First-principles data

With optB88-vdW//rev-vdW-DF2, we obtain for the surface reaction CH$_{2}$NH_ads → CHNH_ads + H_ads on CoSi$_{2}$(110), Co/Si termination (remark: not checked against measurements) an energy of reaction with all species adsorbed separately of 0.24 eV.